K<sub>2</sub>Sn<sub>2</sub>O<sub>3</sub> (100) surface (I2<sub>1</sub>3), O termination above Sn<sub>4</sub>O<sub>2</sub>, from the bulk band edges by DFT-r2SCAN (remark: The ionisation energy lies outside the usual range, so it may be wrong) -> electron affinity 1.9 eV